First-principles data

formula & symmetry & method & remark & result \\
\hline
Bi$_{5}$V$_{3}$O$_{15}$ & P1 & r²SCAN+U & - & E$_{f}$ -1.9 eV atom⁻¹ \\
TaCuLi2Te2S2 & Cmm2 & DFT-HSE06 & without LO-TO splitting & top zone-centre optical mode 438 1/cm \\
KPb4LaSe6 & I41/amd & DFT-HSE06 & - & calculated band gap 1.5 eV \\
Sr$_{3}$PbO(10$\bar{1}$1) & P6$_{3}$/mmc & DFT-r2SCAN & may be polar & specific surface energy 0.7 J/m² \\
Ba$_{3}$Si$_{4}$P$_{6}$ & P2$_{1}$/m & DFT-HSE06 & - & N$_{v}$*K* (electrons, HSE06) 2; HSE06 conduction-band effective mass in the light-mass direction 0.17 m_e; m$_{e}$* (HSE06, heaviest direction) 1.55 m_e; HSE06 minimum direct CB1–CB2 splitting near the CBM 0.44 eV; assured Fermi surface complexity factor for electrons from HSE06 2; assured m*$_{DOS}$,e (HSE06) 0.67 m_e \\
TiVFe$_{4}$Si$_{2}$ & R$\bar{3}$m & DFT-r2SCAN & - & magnetic moment 0.0 μB/atom \\
ZrNbB$_{4}$ & P6/mmm & DFT-r2SCAN & - & r2SCAN resistivity of a square wire of width 8 nm at 300 K 16.4 μΩ cm \\
Sc$_{3}$Os$_{3}$Ge$_{2}$B & P$\bar{6}$ & r²SCAN, with independent particles & - & extinction coefficient k of the film at 365 nm 2.85; film refractive index at 365 nm 3.78 \\